Computed values

LC-ωPBE-D3(BJ)/SMD//B3LYP-D4 run on the aqueous cleavage of the Zn-O bond of Zn(OH)(H2O)2-OIn(OH)2(H2O) (a cluster model of an oxide of In, Ga, Zn or Sn, such as IGZO or ITO) by H2O2 (keeping its O-O bond), 3 further explicit waters, etchant at 1 mol/L, a path on which the metal first binds the new group (remark: this method missed its lab check; includes the metal's uptake of water; the metal may hold too few waters; forms with a further bridge, which can be much lower, were left out) finished: Gibbs free energy of the reactant complex relative to the separated reactants at 25 °C = -4.3 kJ mol⁻¹, relative Gibbs energy of TS1 (Zn-O formation, 25 °C, separated reactants taken as zero) = 8.8 kJ mol⁻¹, relative free energy ΔG of IM1 at 25 °C (bond still intact, new ligand other than water at the metal centre, separated reactants taken as zero) = 1.0 kJ mol⁻¹, relative free energy of the second transition structure (H transfer) at 25 °C, with the sum of the isolated reactants set to zero = 8.0 kJ mol⁻¹, ΔG(IM2) relative to isolated reactants (bond unbroken, new metal-bound group other than H₂O, T = 25 °C) = 0.9 kJ mol⁻¹, ΔG‡ for Zn-O bond cleavage via TS3 measured from the separated reactants at 25 °C = 29.4 kJ mol⁻¹
ωB97M-V/SMD//B3LYP-D4 run on aqueous cleavage of the Si-O bond of Si(OSiH3)2(O⁻)-OSiH3 (a cluster model of SiO2 in an alkali) by acid hydrolysis with H3O⁺, 3 extra explicit H2O, [etchant] = 1 M, associative pathway (remark: this method missed its lab check) finished: Gibbs free energy of the reactant complex relative to the separated reactants at 25 °C = -53.4 kJ mol⁻¹, Gibbs energy change from the separated reactants to the first intermediate (adduct) at 25 °C = -16.4 kJ mol⁻¹, ΔG of the second intermediate vs. separated reactants (adduct, 25 °C) = 12.7 kJ mol⁻¹, Int3 adduct free energy vs. free reactants (25 °C) = -0.2 kJ mol⁻¹, Gibbs free energy of the fourth transition state (Si-O bond cleavage) relative to the separated reactants at 25 °C = 2.4 kJ mol⁻¹, G(product complex) − G(separated reactants) at 25 °C = -44.8 kJ mol⁻¹
LC-ωPBE-D3(BJ)/SMD//B3LYP-D4 run on cleavage of the Si–O bond by H3PO4 in water for the Si(OH)3-OSi(OH)2F cluster model of SiO2, 3 extra explicit H2O, [etchant] = 1 M, associative pathway (remark: this method missed its lab check) finished: Gibbs free energy of the reactant complex relative to the separated reactants at 25 °C = 6.7 kJ mol⁻¹, G(TS1) − ΣG(isolated reactants) at 25 °C (Si–O bond formation and 2 H transfers) = 63.1 kJ mol⁻¹, Gibbs energy change from the separated reactants to the first intermediate (adduct) at 25 °C = 32.8 kJ mol⁻¹, ΔG of the second intermediate vs. separated reactants (adduct, 25 °C) = 53.5 kJ mol⁻¹, Gibbs energy of the third activated complex (breaking of the Si-O bond and transfer of H) minus that of the separated reactants at 25 °C = 67.3 kJ mol⁻¹, G(product complex) − G(separated reactants) at 25 °C = 17.9 kJ mol⁻¹
PBE0-D3(BJ)/SMD//B3LYP-D4 run on the aqueous oxidation of the In-P bond of In(OH)2(H2O)-PH2 (a cluster model of InP) by H2O2, 6 further explicit waters, etchant at 1 mol/L, multistep oxidation (remark: this method missed its lab check; includes the metal's uptake of water; the metal may hold too few waters) finished: Gibbs free energy of the reactant complex relative to the separated reactants at 25 °C = -26.1 kJ mol⁻¹, G(TS1) − ΣG(isolated reactants) at 25 °C (In–O bond formation and 2 H transfers) = 11.2 kJ mol⁻¹, relative Gibbs energy ΔG of the intermediate (bond uncleaved, incoming non-water group bound to the metal, 25 °C, separated reactants as zero) = -7.7 kJ mol⁻¹, relative free energy ΔG of transition state 2 (P–O formation with rupture of In–P and O–O) at 25 °C with the separated reactants taken as zero = 84.2 kJ mol⁻¹, G(product complex) − G(separated reactants) at 25 °C = -320.0 kJ mol⁻¹
PBE0-D3(BJ)/SMD//B3LYP-D4 run on HF2⁻-mediated cleavage of the Si-O bond of Si(OH)F2-OH in water, 3 extra explicit H2O, [etchant] = 1 M, associative pathway (remark: this method missed its lab check) finished: Gibbs free energy of the reactant complex relative to the separated reactants at 25 °C = -4.8 kJ mol⁻¹, Gibbs energy change from the separated reactants to the first intermediate (adduct) at 25 °C = -3.2 kJ mol⁻¹, G_rel of the 2nd TS (2 H transfers, T = 25 °C, zero at isolated reactants) = 17.7 kJ mol⁻¹, ΔG of the second intermediate vs. separated reactants (adduct, 25 °C) = 11.5 kJ mol⁻¹, Int3 adduct free energy vs. free reactants (25 °C) = 11.7 kJ mol⁻¹
ωB97M-V/C-PCM//B3LYP-D4 run on breaking of the Si-O bond in a cluster model of SiO2, Si(OSiH3)(OH)F-OSiH3, by H3PO4 with H3O⁺ participation in the aqueous phase, 3 extra explicit H2O, [preassociated etchant] = 1 M, associative mechanism (remark: this method missed its lab check) finished: Gibbs free energy of the reactant complex relative to the separated reactants at 25 °C = 49.0 kJ mol⁻¹, relative Gibbs energy of TS1 (Si-O formation, 25 °C, separated reactants taken as zero) = 59.4 kJ mol⁻¹, Gibbs energy change from the separated reactants to the first intermediate (adduct) at 25 °C = 64.1 kJ mol⁻¹, relative free energy of the second transition structure (H transfer) at 25 °C, with the sum of the isolated reactants set to zero = 86.4 kJ mol⁻¹, ΔG of the second intermediate vs. separated reactants (adduct, 25 °C) = 74.4 kJ mol⁻¹, G(product complex) − G(separated reactants) at 25 °C = 52.0 kJ mol⁻¹
PBE0-D3(BJ)/SMD//B3LYP-D4 run on cleavage of the Ta-N bond by aqueous F⁻ in the TaO(OH)2-NHTaO(OH)2 cluster model of an oxidized Ta nitride surface, 3 extra explicit H2O, [etchant] = 1 M, incoming ligand coordinates to the metal first (remark: this method missed its lab check; includes the metal's uptake of water; the metal may hold too few waters; forms with a further bridge, which can be much lower, were left out) finished: Gibbs free energy of the reactant complex relative to the separated reactants at 25 °C = -75.5 kJ mol⁻¹, relative Gibbs energy of TS1 (Ta-F formation, 25 °C, separated reactants taken as zero) = -59.1 kJ mol⁻¹, relative Gibbs energy ΔG of the intermediate (bond uncleaved, incoming non-water group bound to the metal, 25 °C, separated reactants as zero) = -122.0 kJ mol⁻¹, Gibbs energy of the Ta–N cleavage transition state (TS2) at 25 °C measured from the reactants at infinite separation = -85.8 kJ mol⁻¹
ωB97M-V/SMD//B3LYP-D4 run on cleavage of the Ga–O bond by HF in water for the GaCl2(H2O)-OGa(OH)2(H2O) cluster model of Ga2O3, 3 extra explicit H2O, [etchant] = 1 M, incoming ligand coordinates to the metal first (remark: this method missed its lab check; includes the metal's uptake of water; the metal may hold too few waters; forms with a further bridge, which can be much lower, were left out) finished: Gibbs free energy of the reactant complex relative to the separated reactants at 25 °C = -9.3 kJ mol⁻¹, relative Gibbs energy of TS1 (Ga-F formation, 25 °C, separated reactants taken as zero) = 5.6 kJ mol⁻¹, relative Gibbs energy ΔG of the intermediate (bond uncleaved, incoming non-water group bound to the metal, 25 °C, separated reactants as zero) = -20.3 kJ mol⁻¹, Gibbs energy of the Ga–O cleavage transition state (TS2) at 25 °C measured from the reactants at infinite separation = 1.5 kJ mol⁻¹, G(product complex) − G(separated reactants) at 25 °C = -6.7 kJ mol⁻¹
ωB97M-V/C-PCM//B3LYP-D4 run on the aqueous cleavage of the Ge-Ge bond of Ge(GeH3)(OH)2-GeH3 (a cluster model of germanium) by OH⁻, 1 further explicit water, etchant at 1 mol/L, associative path (remark: this method missed its lab check; with so few waters the separated reactants lie too high, so the etchant seems too reactive) finished: Gibbs free energy of the reactant complex relative to the separated reactants at 25 °C = -23.3 kJ mol⁻¹, free energy of TS1 (Ge–O formation with H transfer) relative to the isolated reactants at 25 °C = -2.9 kJ mol⁻¹, Gibbs energy change from the separated reactants to the first intermediate (adduct) at 25 °C = -14.1 kJ mol⁻¹, Gibbs free energy of TS2 (Ge–Ge bond cleavage) relative to the separated reactants at 25 °C = -2.9 kJ mol⁻¹, ΔG(IM2) relative to isolated reactants (bond cleaved, new group on central atom, T = 25 °C) = -6.3 kJ mol⁻¹, G_rel of the 3rd TS (H transfer, T = 25 °C, zero at separated reactants) = 21.4 kJ mol⁻¹
ωB97M-V/SMD//B3LYP-D4 run on oxidative attack by aqueous H2O2 on the Ge–H bond of the Ge model cluster Ge(GeH3)(OH)2-H, 3 more waters included explicitly, 1 mol dm⁻³ etchant, oxidation proceeds stepwise (remark: this method missed its lab check) finished: Gibbs free energy of the reactant complex relative to the separated reactants at 25 °C = 17.9 kJ mol⁻¹, ΔGIM relative to the sum of the isolated reactants (adduct intermediate, T = 25 °C) = 87.9 kJ mol⁻¹, relative free energy ΔG of transition state 2 (H–O formation with rupture of Ge–H and O–O) at 25 °C with the separated reactants taken as zero = 146.0 kJ mol⁻¹, G(product complex) − G(separated reactants) at 25 °C = -362.9 kJ mol⁻¹
ωB97M-V/SMD//B3LYP-D4 run on Si–O bond cleavage in Si(OSiH3)2(OH)-OH (SiO2 cluster model) by HF2⁻ and NH4⁺ in aqueous solution, 3 extra explicit H2O, [preassociated etchant] = 1 M, associative mechanism (remark: this method missed its lab check) finished: Gibbs free energy of the reactant complex relative to the separated reactants at 25 °C = 11.8 kJ mol⁻¹, relative Gibbs energy of TS1 (Si-F formation, 25 °C, separated reactants taken as zero) = 49.1 kJ mol⁻¹, Gibbs energy change from the separated reactants to the first intermediate (adduct) at 25 °C = 35.7 kJ mol⁻¹, relative free energy of the second transition structure (H transfer) at 25 °C, with the sum of the isolated reactants set to zero = 58.2 kJ mol⁻¹, ΔG of the second intermediate vs. separated reactants (adduct, 25 °C) = 26.2 kJ mol⁻¹, Int3 adduct free energy vs. free reactants (25 °C) = 31.3 kJ mol⁻¹
ωB97M-V/SMD//B3LYP-D4 run on the aqueous cleavage of the Zn-O bond of Zn(OH)(H2O)2-OZn(OH)(H2O)2 (a cluster model of an oxide of In, Ga, Zn or Sn, such as IGZO or ITO) by acetic acid, 3 further explicit waters, etchant at 1 mol/L, a path on which the metal first binds the new group (remark: this method missed its lab check; includes the metal's uptake of water; the metal may hold too few waters; forms with a further bridge, which can be much lower, were left out) finished: Gibbs free energy of the reactant complex relative to the separated reactants at 25 °C = -30.4 kJ mol⁻¹, relative Gibbs energy ΔG of the intermediate (bond uncleaved, incoming non-water group bound to the metal, 25 °C, separated reactants as zero) = -46.5 kJ mol⁻¹
r2SCAN-D4/SMD//B3LYP-D4 run on Si–O bond cleavage in SiF3-OPO(OH)2 (a cluster model of phosphosilicate glass) by H3PO4 in aqueous solution, 3 extra explicit H2O, [etchant] = 1 M, associative pathway (remark: this method missed its lab check) finished: Gibbs free energy of the reactant complex relative to the separated reactants at 25 °C = -17.2 kJ mol⁻¹, relative Gibbs energy of TS1 (Si-O formation, 25 °C, separated reactants taken as zero) = -9.9 kJ mol⁻¹, ΔGIM relative to the sum of the isolated reactants (adduct intermediate, T = 25 °C) = -34.9 kJ mol⁻¹, Gibbs energy change from the separated reactants to transition state 2 (Si–O bond scission accompanied by 2 hydrogen transfers) at 25 °C = -8.0 kJ mol⁻¹, G(product complex) − G(separated reactants) at 25 °C = -32.5 kJ mol⁻¹
ωB97M-V/SMD//B3LYP-D4 run on the aqueous cleavage of the Zr-O bond of Zr(OH)3-OZr(OH)3 (a cluster model of ZrO2) by F⁻, no further explicit waters, etchant at 1 mol/L, a path on which the metal first binds the new group (remark: this method missed its lab check; includes the metal's uptake of water; the metal may hold too few waters; with so few waters the separated reactants lie too high, so the etchant seems too reactive; forms with a further bridge, which can be much lower, were left out) finished: Gibbs free energy of the reactant complex relative to the separated reactants at 25 °C = -44.4 kJ mol⁻¹, relative Gibbs energy of TS1 (Zr-F formation, 25 °C, separated reactants taken as zero) = -27.4 kJ mol⁻¹, relative Gibbs energy ΔG of the intermediate (bond uncleaved, incoming non-water group bound to the metal, 25 °C, separated reactants as zero) = -99.9 kJ mol⁻¹, Gibbs energy of the Zr–O cleavage transition state (TS2) at 25 °C measured from the reactants at infinite separation = -3.5 kJ mol⁻¹, G(product complex) − G(separated reactants) at 25 °C = -5.6 kJ mol⁻¹
ωB97M-V/C-PCM//B3LYP-D4 run on the aqueous cleavage of the Si-O bond of SiF3-OGa(OH)2(H2O) (a cluster model of a silicate of Ga) by HF with H3O⁺, 3 further explicit waters, etchant at 1 mol/L, its parts already together, associative path (remark: this method missed its lab check; includes the metal's uptake of water; the metal may hold too few waters; forms with a further bridge, which can be much lower, were left out) finished: Gibbs free energy of the reactant complex relative to the separated reactants at 25 °C = -56.1 kJ mol⁻¹, relative Gibbs energy of TS1 (Si-F formation, 25 °C, separated reactants taken as zero) = -38.2 kJ mol⁻¹, Gibbs energy change from the separated reactants to the first intermediate (adduct) at 25 °C = -56.4 kJ mol⁻¹, G_rel of the 2nd TS (2 H transfers, T = 25 °C, zero at isolated reactants) = -32.9 kJ mol⁻¹, ΔG of the second intermediate vs. separated reactants (adduct, 25 °C) = -47.3 kJ mol⁻¹, Gibbs free energy of TS3 (Si–O bond formation with H transfer) relative to the separated reactants at 25 °C = -32.0 kJ mol⁻¹
ωB97M-V/SMD//B3LYP-D4 run on aqueous Ge(OH)3-OGe(OH)3 + F⁻ reaction (Ge–O cleavage, GeO2 cluster model), 2 extra explicit H2O, [etchant] = 1 M, associative pathway (remark: this method missed its lab check) finished: Gibbs free energy of the reactant complex relative to the separated reactants at 25 °C = -11.2 kJ mol⁻¹, relative Gibbs energy of TS1 (Ge-F formation, 25 °C, separated reactants taken as zero) = 1.0 kJ mol⁻¹, ΔGIM relative to the sum of the isolated reactants (adduct intermediate, T = 25 °C) = -20.1 kJ mol⁻¹, Gibbs energy of the Ge–O cleavage transition state (TS2) at 25 °C measured from the reactants at infinite separation = 37.5 kJ mol⁻¹, G(product complex) − G(separated reactants) at 25 °C = -18.2 kJ mol⁻¹
ωB97M-V/SMD//B3LYP-D4 run on Ge–Ge oxidation by H2SO5(aq) in the Ge(GeH3)(OH)2-GeH3 cluster model of Ge, 1 mol dm⁻³ preassociated etchant, 3 further water molecules treated explicitly, oxidation in more than one elementary step (remark: this method missed its lab check) finished: Gibbs free energy of the reactant complex relative to the separated reactants at 25 °C = -1.3 kJ mol⁻¹, ΔGIM relative to the sum of the isolated reactants (adduct intermediate, T = 25 °C) = 22.1 kJ mol⁻¹, G(product complex) − G(separated reactants) at 25 °C = -390.0 kJ mol⁻¹
PBE0-D3(BJ)/SMD//B3LYP-D4 run on cleavage of the Ta–O bond by H3PO4 in water for the TaO(OH)2-OTaO(OH)2 cluster model of Ta2O5, 4 extra explicit H2O, [etchant] = 1 M, incoming ligand coordinates to the metal first (remark: this method missed its lab check; includes the metal's uptake of water; the metal may hold too few waters; forms with a further bridge, which can be much lower, were left out) finished: Gibbs free energy of the reactant complex relative to the separated reactants at 25 °C = -92.1 kJ mol⁻¹, relative Gibbs energy of TS1 (Ta-O formation, 25 °C, separated reactants taken as zero) = -56.1 kJ mol⁻¹, relative free energy ΔG of IM1 at 25 °C (bond still intact, new ligand other than water at the metal centre, separated reactants taken as zero) = -104.6 kJ mol⁻¹, ΔG of TS2 vs. separated reactants (Ta–O formation, 25 °C) = -73.7 kJ mol⁻¹, ΔG(IM2) relative to isolated reactants (bond unbroken, new metal-bound group other than H₂O, T = 25 °C) = -92.1 kJ mol⁻¹, G_rel of the 3rd TS (H transfer, T = 25 °C, zero at separated reactants) = -65.9 kJ mol⁻¹
PBE0-D3(BJ)/SMD//B3LYP-D4 run on cleavage of the Ga–P bond by H3PO4 in water for the Ga(OH)2(H2O)-PH2 cluster model of GaP, 4 extra explicit H2O, [etchant] = 1 M, incoming ligand coordinates to the metal first (remark: this method missed its lab check; includes the metal's uptake of water; the metal may hold too few waters) finished: Gibbs free energy of the reactant complex relative to the separated reactants at 25 °C = -34.8 kJ mol⁻¹, relative Gibbs energy of TS1 (Ga-O formation, 25 °C, separated reactants taken as zero) = -3.0 kJ mol⁻¹, relative free energy ΔG of IM1 at 25 °C (bond still intact, new ligand other than water at the metal centre, separated reactants taken as zero) = -45.8 kJ mol⁻¹, relative free energy of the second transition structure (H transfer) at 25 °C, with the sum of the isolated reactants set to zero = 16.4 kJ mol⁻¹, ΔG(IM2) relative to isolated reactants (bond unbroken, new metal-bound group other than H₂O, T = 25 °C) = -6.7 kJ mol⁻¹, G(product complex) − G(separated reactants) at 25 °C = -32.7 kJ mol⁻¹
r2SCAN-D4/SMD//B3LYP-D4 run on Si–Ge oxidation reaction between ClO⁻ and the SiH(GeH3)2–GeH3 molecular cluster model of SiGe in aqueous solution, 3 more waters included explicitly, 1 mol dm⁻³ etchant, oxidation proceeds stepwise (remark: this method missed its lab check) finished: Gibbs free energy of the reactant complex relative to the separated reactants at 25 °C = 28.1 kJ mol⁻¹, relative Gibbs energy of TS1 (Si-O formation, 25 °C, separated reactants taken as zero) = 45.5 kJ mol⁻¹, ΔGIM relative to the sum of the isolated reactants (adduct intermediate, T = 25 °C) = 38.7 kJ mol⁻¹, second-transition-state Gibbs free energy relative to the reactant asymptote, Ge-O forms, Si-Ge breaks and O-Cl breaks, 25 °C = 34.0 kJ mol⁻¹, G(product complex) − G(separated reactants) at 25 °C = -354.4 kJ mol⁻¹
ωB97M-V/SMD//B3LYP-D4 run on the aqueous oxidation of the Si-Si bond of Si(OH)2-Si on an edge of a ten-atom cage cut from silicon and capped with H, as on a (100) face (a cluster model of silicon) by H2O2 with NH3, 3 further explicit waters, etchant at 1 mol/L, its parts already together, multistep oxidation (remark: this method missed its lab check) finished: Gibbs free energy of the reactant complex relative to the separated reactants at 25 °C = 15.1 kJ mol⁻¹, relative Gibbs energy of TS1 (Si-O formation, 25 °C, separated reactants taken as zero) = 45.5 kJ mol⁻¹, ΔGIM relative to the sum of the isolated reactants (adduct intermediate, T = 25 °C) = 24.5 kJ mol⁻¹, Gibbs free energy of TS2 (Si–O formation, Si–Si and O–O cleavage, H transfer) relative to the separated reactants at 25 °C = 44.0 kJ mol⁻¹, G(product complex) − G(separated reactants) at 25 °C = -503.5 kJ mol⁻¹
DLPNO-CCSD(T)/CBS//B3LYP-D4 plus ωB97M-V/SMD solvation run on aqueous reaction in which H2O2 combined with NH3 oxidizes the silicon–silicon bond of SiH2(OH)-SiH3 (a molecular model of silicon), 1 mol dm⁻³ preassociated etchant, 3 further water molecules treated explicitly, oxidation in more than one elementary step (remark: this method missed its lab check) finished: Gibbs free energy of the reactant complex relative to the separated reactants at 25 °C = 22.5 kJ mol⁻¹, free energy of TS1 (Si–O formation with H transfer) relative to the isolated reactants at 25 °C = 44.4 kJ mol⁻¹, ΔGIM relative to the sum of the isolated reactants (adduct intermediate, T = 25 °C) = 38.7 kJ mol⁻¹, Gibbs free energy of TS2 (Si–O formation, Si–Si and O–O cleavage, H transfer) relative to the separated reactants at 25 °C = 50.6 kJ mol⁻¹, G(product complex) − G(separated reactants) at 25 °C = -525.0 kJ mol⁻¹
ωB97M-V/SMD//B3LYP-D4 run on oxidation of the Si-Si bond in the SiH(OSiH3)2-SiH3 cluster (a model for the native oxide of silicon) by H2O2 in the presence of HF in aqueous medium, +3 explicit H2O, [preassociated etchant] = 1 M, one-step oxidation (remark: this method missed its lab check) finished: Gibbs free energy of the reactant complex relative to the separated reactants at 25 °C = 35.1 kJ mol⁻¹, relative Gibbs energy of the TS referenced to separated reactants (2 Si-O bonds formed, Si-Si bond broken, O-O bond broken, 4 H transferred, 25 °C) = 108.5 kJ mol⁻¹, G(product complex) − G(separated reactants) at 25 °C = -526.9 kJ mol⁻¹
ωB97M-V/C-PCM//B3LYP-D4 run on aqueous reaction in which H2O2 combined with HCl oxidizes the silicon–silicon bond of SiH2(OH)-SiH3 (a molecular model of silicon), 1 mol dm⁻³ preassociated etchant, 3 further water molecules treated explicitly, oxidation in more than one elementary step (remark: this method missed its lab check) finished: Gibbs free energy of the reactant complex relative to the separated reactants at 25 °C = 20.1 kJ mol⁻¹, free energy of TS1 (Si–O formation with H transfer) relative to the isolated reactants at 25 °C = 31.7 kJ mol⁻¹, Gibbs energy change from the separated reactants to the first intermediate (adduct) at 25 °C = 27.1 kJ mol⁻¹, ΔG of the second intermediate vs. separated reactants (adduct, 25 °C) = 40.5 kJ mol⁻¹, Gibbs energy of the third transition state relative to the separated reactants (2 Si-O bonds form, Si-Si breaks, O-O breaks and H transfer, 25 °C) = 91.2 kJ/mol, G(product complex) − G(separated reactants) at 25 °C = -535.0 kJ mol⁻¹
ωB97M-V/C-PCM//B3LYP-D4 run on cleavage of the Ti–O bond by aqueous OH⁻ in the Ti(OH)3-OTi(OH)3 cluster model of TiO2, 4 additional explicit water molecules, 1 M etchant, hydrolysis (remark: this method missed its lab check; includes the metal's uptake of water; the metal may hold too few waters; forms with a further bridge, which can be much lower, were left out) finished: Gibbs free energy of the reactant complex relative to the separated reactants at 25 °C = -57.9 kJ mol⁻¹, Gibbs energy of activation Δ‡G from separated reactants (titanium–oxygen bond cleavage, T = 25 °C) = -20.9 kJ mol⁻¹, G(product complex) − G(separated reactants) at 25 °C = -24.4 kJ mol⁻¹
ωB97M-V/SMD//B3LYP-D4 run on the aqueous cleavage of the Ge-Ge bond of Ge(OH)F2-GeH3 (a cluster model of germanium) by water, 3 further explicit waters, in pure water, associative path (remark: this method missed its lab check) finished: Gibbs free energy of the reactant complex relative to the separated reactants at 25 °C = 22.1 kJ mol⁻¹, free energy of TS1 (Ge–O formation with H transfer) relative to the isolated reactants at 25 °C = 51.5 kJ mol⁻¹, Gibbs energy change from the separated reactants to the first intermediate (adduct) at 25 °C = 33.1 kJ mol⁻¹, Gibbs free energy of TS2 (Ge–Ge bond cleavage) relative to the separated reactants at 25 °C = 179.9 kJ mol⁻¹, ΔG(IM2) relative to isolated reactants (bond cleaved, new group on central atom, T = 25 °C) = 178.5 kJ mol⁻¹, G(product complex) − G(separated reactants) at 25 °C = 24.3 kJ mol⁻¹
ωB97M-V/C-PCM//B3LYP-D4 run on cleavage of the Ge–O bond by aqueous HF2⁻ in the Ge(OGeH3)2(OH)-OGeH3 cluster model of GeO2, 3 extra explicit H2O, [etchant] = 1 M, associative pathway (remark: this method missed its lab check) finished: Gibbs free energy of the reactant complex relative to the separated reactants at 25 °C = 18.2 kJ mol⁻¹, relative Gibbs energy of TS1 (Ge-F formation, 25 °C, separated reactants taken as zero) = 31.6 kJ mol⁻¹, Gibbs energy change from the separated reactants to the first intermediate (adduct) at 25 °C = 6.5 kJ mol⁻¹, ΔG of the second intermediate vs. separated reactants (adduct, 25 °C) = 8.8 kJ mol⁻¹, G(product complex) − G(separated reactants) at 25 °C = -8.0 kJ mol⁻¹
ωB97M-V/SMD//B3LYP-D4 run on cleavage of the Ge–Si bond by HF in water for the GeH2(SiH3)-SiH3 cluster model of SiGe, with 6 extra water molecules treated explicitly, 1 mol L⁻¹ etchant, direct pathway involving no adduct (remark: this method missed its lab check) finished: Gibbs free energy of the reactant complex relative to the separated reactants at 25 °C = 24.1 kJ mol⁻¹, ΔG(separated reactants → TS, 25 °C) for concerted Ge–F formation, Ge–Si cleavage and H transfer = 169.4 kJ mol⁻¹, G(product complex) − G(separated reactants) at 25 °C = 21.7 kJ mol⁻¹
PBE0-D3(BJ)/SMD//B3LYP-D4 run on the aqueous cleavage of the Si-Si bond of SiH2(SiH3)-SiH3 (a cluster model of silicon) by HF2⁻, 4 further explicit waters, etchant at 1 mol/L, associative path (remark: this method missed its lab check) finished: Gibbs free energy of the reactant complex relative to the separated reactants at 25 °C = 30.4 kJ mol⁻¹, G(TS1) − ΣG(isolated reactants) at 25 °C (Si–F bond formation and 2 H transfers) = 62.8 kJ mol⁻¹, ΔGIM relative to the sum of the isolated reactants (adduct intermediate, T = 25 °C) = 59.3 kJ mol⁻¹, ΔG‡ of TS2 for Si–Si scission with 2 H transfers at 25 °C, measured from the separated reactants = 109.2 kJ mol⁻¹, G(product complex) − G(separated reactants) at 25 °C = -32.5 kJ mol⁻¹
ωB97M-V/C-PCM//B3LYP-D4 run on oxidation by aqueous ClO⁻ of the Si–H bond in silicon modeled as a Si(SiH3)(OH)2–H cluster, 3 more waters included explicitly, 1 mol dm⁻³ etchant, oxidation proceeds stepwise (remark: this method missed its lab check) finished: Gibbs free energy of the reactant complex relative to the separated reactants at 25 °C = 7.7 kJ mol⁻¹, relative Gibbs energy of TS1 (Si-O formation, 25 °C, separated reactants taken as zero) = 28.2 kJ mol⁻¹, ΔGIM relative to the sum of the isolated reactants (adduct intermediate, T = 25 °C) = 21.7 kJ mol⁻¹, second-transition-state Gibbs free energy relative to the reactant asymptote, H-O forms, Si-H breaks and O-Cl breaks, 25 °C = 61.3 kJ mol⁻¹, G(product complex) − G(separated reactants) at 25 °C = -431.9 kJ mol⁻¹
PBE0-D3(BJ)/SMD//B3LYP-D4 run on the aqueous cleavage of the Cd-S bond of Cd(OH)(H2O)2-SH (a cluster model of CdS) by HF, 3 further explicit waters, etchant at 1 mol/L, a path on which the metal first binds the new group (remark: this method missed its lab check; includes the metal's uptake of water; the metal may hold too few waters) finished: Gibbs free energy of the reactant complex relative to the separated reactants at 25 °C = -31.9 kJ mol⁻¹, relative Gibbs energy of TS1 (Cd-F formation, 25 °C, separated reactants taken as zero) = -22.4 kJ mol⁻¹, relative Gibbs energy ΔG of the intermediate (bond uncleaved, incoming non-water group bound to the metal, 25 °C, separated reactants as zero) = -41.0 kJ mol⁻¹, Gibbs energy of the Cd–S cleavage transition state (TS2) at 25 °C measured from the reactants at infinite separation = 27.4 kJ mol⁻¹, G(product complex) − G(separated reactants) at 25 °C = 22.6 kJ mol⁻¹
ωB97M-V/C-PCM//B3LYP-D4 run on Si–Ge bond scission in aqueous SiH(OH)2-GeH3, a molecular model of SiGe, by H2O with the aid of H3PO4, 3 extra explicit H2O, [etchant] = 1 M, associative pathway (remark: this method missed its lab check) finished: Gibbs free energy of the reactant complex relative to the separated reactants at 25 °C = 23.7 kJ mol⁻¹, Gibbs energy change from the separated reactants to the first intermediate (adduct) at 25 °C = 81.7 kJ mol⁻¹, Gibbs energy of the Si–Ge cleavage transition state (TS2) at 25 °C measured from the reactants at infinite separation = 85.3 kJ mol⁻¹, ΔG(IM2) relative to isolated reactants (bond cleaved, new group on central atom, T = 25 °C) = 66.7 kJ mol⁻¹, G(product complex) − G(separated reactants) at 25 °C = -83.2 kJ mol⁻¹